## SnAsSe3 (R3m), two-dimensional (2D) nanosheet, 2L
r2SCAN+D3(BJ) results
work function: 5.12 eV

## In2Rh, (10-10)-oriented film, roughly 13 Å in thickness, outermost In sites occupied by Al
HSE06 results
work function: 4.36 eV

## Al8RhIr2, (001)-oriented film, ~11 Å thick, indexed on the ordered crystal's axes, outermost Al replaced by Pt
PBEsol results
work function: 5.20 eV

## CoRu4, (0001)-oriented film, parent-cubic {111} orientation, with a thickness of about 11 Å
MS-B86bl results
work function: 4.75 eV

## PdNi, (11-20) film, about 8 Å thick, with Ru for the outermost Pd
PBEsol results
work function: 4.62 eV

## Fe (iron) (P6/mmm), (11-20) face, 3.8 Å thick film
MGGAC results
work function: 4.75 eV
experiment: Fe (Im-3m): work function 4.81 eV

## Ag4Mg2Sr (100) surface (I4/mmm), 14.3 Å thick film
mTASK results
work function: 3.32 eV

## Cu2PdPt8 (001) surface (C2/m), 11.8 Å thick film
PBEsol results
work function: 5.26 eV

## Pd2CeSi2, (100)-oriented film, roughly 8 Å in thickness, outermost Ce sites occupied by Sr
r2SCAN results
remark: doubtful
work function: 3.73 eV

## In3PdRh2Y3 (10-10) surface (P-62m), 6.5 Å thick film
r2SCAN results
work function: 3.22 eV

## ZnRh5, (101)-oriented film, around 10 Å thick, {331} surface in the parent cubic setting, substitutional Ir on the outermost Rh sites
r2SCAN results
work function: 4.96 eV

## TiZr2Te6, Ti_Zr[0] in a sheet, 27-site supercell
r2SCAN results
work function: 5.04 eV

## Bi2PtNi (11-20) surface (P-3m1), 6.4 Å thick film
HSE06 results
work function: 4.52 eV

## Al3CoSc2 (10-10) surface (P63/mmc), 13.6 Å thick film
LDA results
work function: 3.65 eV

## Sn4AuPd6Cu (10-10) surface (P-3m1), 7.8 Å thick film
HSEsol results
work function: 4.63 eV

## Ca3PdIn3Sn2 (P-62m), (10-10) surface, 13.1 Å film
HSE03 results
work function: 3.47 eV